DFT results

Task: estimate the r2SCAN result for Cd₄OF₆ (space group P4₂/nmc, tetragonal).
Answer: κph,a (300 K, r2SCAN BTE) 3.23 W/mK, κ_lat,b (300 K, BTE, r2SCAN) 3.23 W/mK, c-axis κ_lat at room temperature from first-principles Boltzmann transport (r²SCAN) 3.13 W/mK, Λ at κ_cum/κL = 0.5 (r2SCAN phonon BTE, 300 K) 30.6 nm, isotopically pure average lattice thermal conductivity at room temperature (r2SCAN, BTE) 3.22 W/mK and relative weight of four-phonon processes in the scattering of heat-conducting phonons at room temperature (r2SCAN Boltzmann transport) 10.1 %

Task: estimate the r2SCAN+rVV10 result for Te₂O₅ (space group P2₁, monoclinic).
Answer: κph,a (300 K, r2SCAN BTE) 7.93 W/mK, κ_lat,b (300 K, BTE, r2SCAN) 9.81 W/mK, c-axis κ_lat at room temperature from first-principles Boltzmann transport (r²SCAN) 3.84 W/mK, Λ at κ_cum/κL = 0.5 (r2SCAN phonon BTE, 300 K) 50.3 nm, isotopically pure average lattice thermal conductivity at room temperature (r2SCAN, BTE) 7.05 W/mK and relative weight of four-phonon processes in the scattering of heat-conducting phonons at room temperature (r2SCAN Boltzmann transport) 7.8 %